DFT results

compound	symmetry	functional	result
orthorhombic TaNi<sub>2</sub>Cu	Pmmn, No. 59	r2SCAN meta-GGA	electron occupation of the 5d subshell per tantalum atom 4.2; DOS-weighted average of E − E<sub>F</sub> over occupied Ta 5d states -3.28 eV; electron occupation of the 3d subshell per nickel atom 8.8; DOS-weighted average of E − E<sub>F</sub> over occupied Ni 3d states -2.39 eV; electron occupation of the 3d subshell per copper atom 9.6; DOS-weighted average of E − E<sub>F</sub> over occupied Cu 3d states -3.75 eV
rhombohedral Sc<sub>4</sub>NiPt<sub>2</sub>Zn	R-3m, No. 166	r2SCAN meta-GGA	electron occupation of the 3d subshell per scandium atom 1.9; DOS-weighted average of E − E<sub>F</sub> over occupied Sc 3d states -2.50 eV; electron occupation of the 3d subshell per nickel atom 8.9; DOS-weighted average of E − E<sub>F</sub> over occupied Ni 3d states -1.88 eV; electron occupation of the 5d subshell per platinum atom 9.0; DOS-weighted average of E − E<sub>F</sub> over occupied Pt 5d states -4.00 eV
rhombohedral Li<sub>6</sub>TlIrO<sub>6</sub>	R-3m, No. 166	r2SCAN meta-GGA	electron occupation of the 6s subshell per thallium atom 1.7; band center ε_6s − E<sub>VBM</sub> of occupied Tl states -5.18 eV; electron occupation of the 6p subshell per thallium atom 0.8; band center ε_6p − E<sub>VBM</sub> of occupied Tl states -3.87 eV; electron occupation of the 5d subshell per iridium atom 6.4; band center ε_5d − E<sub>VBM</sub> of occupied Ir states -4.41 eV
orthorhombic RbCeAuTe<sub>3</sub>	Cmcm, No. 63	r2SCAN+rVV10	electron occupation of the 4p subshell per rubidium atom 6.0; band center ε_4p − E<sub>VBM</sub> of occupied Rb states -11.21 eV; electron occupation of the 5d subshell per cerium atom 2.3; electron occupation of the 4f subshell per cerium atom 1.1; band center ε_4f − E<sub>VBM</sub> of occupied Ce states -0.71 eV; electron occupation of the 5d subshell per gold atom 9.7
orthorhombic Ca<sub>7</sub>Rh<sub>2</sub>Au<sub>2</sub>	Imm2, No. 44	r2SCAN meta-GGA	electron occupation of the 4d subshell per rhodium atom 9.1; DOS-weighted average of E − E<sub>F</sub> over occupied Rh 4d states -1.62 eV; electron occupation of the 5d subshell per gold atom 9.9; DOS-weighted average of E − E<sub>F</sub> over occupied Au 5d states -4.82 eV
Pb3MgNb2O9	Cm	r2SCAN meta-GGA	electron occupation of the 6s subshell per lead atom 1.8; band center ε_6s − E<sub>VBM</sub> of occupied Pb states -5.55 eV; electron occupation of the 6p subshell per lead atom 0.9; band center ε_6p − E<sub>VBM</sub> of occupied Pb states -3.06 eV; electron occupation of the 4d subshell per niobium atom 2.5; band center ε_4d − E<sub>VBM</sub> of occupied Nb states -4.17 eV
hexagonal ErNiAl	P-62m, No. 189	r2SCAN meta-GGA	electron occupation of the 5d subshell per erbium atom 2.3; DOS-weighted average of E − E<sub>F</sub> over occupied Er 5d states -2.32 eV; electron occupation of the 3d subshell per nickel atom 8.9; DOS-weighted average of E − E<sub>F</sub> over occupied Ni 3d states -1.98 eV; electron occupation of the 3p subshell per aluminum atom 2.3; DOS-weighted average of E − E<sub>F</sub> over occupied Al 3p states -2.75 eV
monoclinic Ti<sub>7</sub>In<sub>5</sub>	C2/m, No. 12	r2SCAN meta-GGA	electron occupation of the 3d subshell per titanium atom 2.9; DOS-weighted average of E − E<sub>F</sub> over occupied Ti 3d states -1.18 eV; electron occupation of the 5s subshell per indium atom 1.1; DOS-weighted average of E − E<sub>F</sub> over occupied In 5s states -6.03 eV; electron occupation of the 5p subshell per indium atom 2.4; DOS-weighted average of E − E<sub>F</sub> over occupied In 5p states -2.92 eV